Compound & System & Functional & Remark & VRH bulk modulus [GPa] & Isotropic aggregate shear modulus, (G_V + G_R)/2 [GPa] \\
\hline
polar orthorhombic (Pca21) Hf0.5Zr0.5O2 with Ge on 3.12% of the cation sites and uncompensated vacancies on 1.56% of the O sites & stress-free, one quasi-random Zr16Hf15GeO63 cell & r²SCAN+rVV10 & not checked against measurements & 202 & 108 \\
polar orthorhombic (Pca21) Hf0.5Zr0.5O2 with Eu on 18.8% of the cation sites and compensating vacancies on 4.69% of the O sites & zero stress, one Hf13Zr13Eu6O61 special quasirandom structure (SQS) & r²SCAN+rVV10 & not checked against measurements; the polar phase is strongly distorted; a more distorted form of the stress-free polar phase is lower & 197 & 81 \\
tetragonal (P42/nmc) Hf0.5Zr0.5O2 with Ge on 18.8% of the cation sites & stress-free, one quasi-random Hf13Zr13Ge6O64 cell & r²SCAN+rVV10 & not checked against measurements; the tetragonal cell is distorted, and is tetragonal only on average & 176 & 54 \\
Gd,Ce-codoped polar orthorhombic (Pca2_1) Hf0.5Zr0.5O2 with Gd on 6.25% and Ce on 3.12% of the cation sites and compensating vacancies on 1.56% of the O sites & zero stress, one Zr15Hf14Gd2CeO63 special quasirandom structure (SQS) & r²SCAN & not checked against measurements & 204 & 99 \\